Simulation summary

Formula & Space group & System & Theory & Remark & Result \\
\hline
trigonal TaVN & #156 & Mo_Ta, 1 of 9 replaced & r2SCAN & - & DOS within ~0.4 eV of EF 0.548 states/eV per atom \\
monoclinic Ge5Si(010) slab & #11 & 6.0 Å layer with hydrogen surface passivation & HISS & - & computed lowest direct bandgap 2.381 eV \\
monoclinic Nb2W5Mo5 & #12 & Re_W (next to 3 Mo, 2 Nb and 3 W), Re doping level: 20% & HISS & - & DOS within ~0.4 eV of EF 0.323 states/eV per atom \\
orthorhombic Rb2PdO2 & #36 & - & GW (G0W0 from HSE06) & - & computed largest energy gap near the Fermi level 3.824 eV; computed E_LUMO − E_HOMO 3.824 eV \\
monoclinic InGaBi2 & #12 & - & SevenNet-0 (machine-learned potential) & without LO-TO splitting & ω_max(Γ) 122 1/cm \\
orthorhombic Ag3SeF2(010) slab & #71 & 10.3 Å thin film & HSE06 & - & DOS within ~0.2 eV of EF 0.191 states/eV per atom \\
BaGdO2 & R-3m & - & SevenNet-l3i5 (machine-learned potential) & - & formation energy -2.7 eV atom⁻¹ \\
hexagonal Sc6NiPt3Cu6 & #174 & - & PBEsol & - & DOS within ~0.4 eV of EF 0.698 states/eV per atom; formation energy referenced to the P-62m phases of Sc3Ni2Cu3 and Sc3Pt2Cu3 4.890 meV atom⁻¹ \\
tetragonal BeHg3Te4 & #121 & - & r2SCAN & - & mass per unit volume 7.337 g/cc; mean NN distance 2.610 angstrom; lattice parameter a 6.345 angstrom; lattice parameter c 12.61 angstrom; mean separation ⟨d⟩ between mercury and its 4 closest neighbors 2.844 angstrom \\
cubic MgTi3C & #221 & Mg_Ti^0, 40 atoms per supercell, pure elements as reference & HSE06 & doubtful: it includes the strain energy of another functional's geometry & formation energy 1.4 eV \\
tetragonal ScNiC2(100) slab & #129 & 8.3 Å thin film & SG4 & - & computed energy band gap 0.0 eV \\
trigonal La2SnI2 & #164 & - & LAK & - & CBM effective mass 0.31 mₑ \\